Calculated properties

With r2SCAN on HSE06 geometries, we obtain for Cu on Hf's site in monoclinic HfO2 (space group P21/c) (charge -2, spin 1/2, about C1 symmetry, nucleus: Cu with 4 O at 1.91 to 2.11 Å, part of the defect and with the most spin) (remark: transition-metal guests' couplings missed their lab check; the orbital term is left out, and may be large) a ⁶³Cu anisotropic hyperfine constant b (A∥ = a + 2b) of -256 MHz. With r2SCAN on HSE06 geometries, we obtain for Cu incorporated on the Si sublattice in sinoite (disilicon dinitride oxide) (charge -1, spin 1, about C1 symmetry, nucleus: Cu with 1 O at 1.82 Å and 3 N at 1.87 to 1.91 Å, part of the defect and with the most spin) (remark: transition-metal guests' couplings missed their lab check; the orbital term is left out, and may be large) a ⁶³Cu anisotropic hyperfine constant b (A∥ = a + 2b) of -35.1 MHz.